formula	symmetry	system	theory	closest potassium–gallium distance, charge state +1 [Å]
Ga₇AlAs₈	F4̄3m, #216	Kᵢ, ordered phase of the alloy	DFT (r2SCAN)	2.70